Relaxed structures from a DFT study of the gas-phase protolysis AlFI2 + HI → AlI3 + HF

They can include metastable forms and fragments. Learned potentials proposed many of the starting structures.

The reactants' complex (1 Al, 1 F, 1 H and 3 I atoms, singlet), relaxed in ωB97X-D3(BJ):
6
pbc="F F F"
Al 0.72 0.141 0.408
F 0.261 1.506 1.222
I 1.811 0.481 -1.756
I 1.226 -1.862 1.734
I -1.804 -0.741 -0.314
H -2.214 0.474 -1.293
